First-principles data

Crystal  Space group  System  Functional  Remark  Result
HfZrO4  Pc  C on O's site, polar orthorhombic phase, Hf and Zr in alternate (001) planes, charge +3, spin 1/2, on the O site with 2 Hf and 2 Zr at a mean 2.19 Å, about C1 symmetry, nucleus: O with 1 C at 1.38 Å, 2 Zr at 2.16 to 2.48 Å and 1 Hf at 2.29 Å, 1.38 Å from the atom with the most spin  r²SCAN on HSE06 geometries  in a test radical the isotropic part was over 25% off the all-electron value  isotropic part of the ¹⁷O hyperfine tensor -18.1 MHz; ¹⁷O axial hyperfine parameter b with A∥ = a + 2b -14.3 MHz
alpha-quartz SiO2  P3221  P on Si's site next to P on Si's site, charge +1, spin 1/2, about C1 symmetry, nucleus: O with 1 P at 1.57 Å and 1 Si at 1.65 Å, 1.57 Å from the atom with the most spin  r²SCAN on HSE06 geometries  this charge is never the stable one; in a test radical the isotropic part was over 25% off the all-electron value  isotropic part of the ¹⁷O hyperfine tensor -32.3 MHz; ¹⁷O axial hyperfine parameter b with A∥ = a + 2b -7.15 MHz
monoclinic HfO2  P21/c  S on O's site, charge +3, spin 1/2, on the O site with 3 Hf at a mean 2.08 Å, about C1 symmetry, nucleus: O with 3 Hf at 2.06 to 2.15 Å, 2.53 Å from the atom with the most spin  r²SCAN on HSE06 geometries  this charge is never the stable one; in a test radical the isotropic part was over 25% off the all-electron value  isotropic part of the ¹⁷O hyperfine tensor -30.3 MHz; ¹⁷O axial hyperfine parameter b with A∥ = a + 2b -15.0 MHz
indium gallium zinc oxide  #10  Al dopant on a Ga site adjacent to a Ga vacancy defect, Ga and Zn ordered in rows, charge -2, spin 1/2, about Cs symmetry, nucleus: O with 1 Al at 1.81 Å and 2 Zn at 1.90 Å, 2.57 Å from the atom with the most spin  DD-PBE0 on HSE06 geometries  -  isotropic part of the ¹⁷O hyperfine tensor -29.3 MHz; ¹⁷O axial hyperfine parameter b with A∥ = a + 2b -23.7 MHz; ¹⁷O quadrupole coupling constant 3.17 MHz; spin-up minus spin-down electron count in the atom's Voronoi cell 0.141 electrons
corundum (aluminum(III) oxide)  -  Al self-interstitial, charge -2, spin 1/2, about C3 symmetry, nucleus: O with 4 Al at 1.83 to 2.00 Å, 2.75 Å from the atom with the most spin, mean of 3 alike  r²SCAN on HSE06 geometries  the state is in doubt; in a test radical the isotropic part was over 25% off the all-electron value  isotropic part of the ¹⁷O hyperfine tensor -2.39 MHz; ¹⁷O axial hyperfine parameter b with A∥ = a + 2b -0.62 MHz